Simulation summary

Task: estimate the r2SCAN+U result for SrMnO2(SO4) in P21/m.
Answer: maximum atomic magnetic moment μ_max 2.50 μ_B, magnetic polarization J 0.00 T and FM stabilisation energy against the most favourable competing order -5 meV per magnetic atom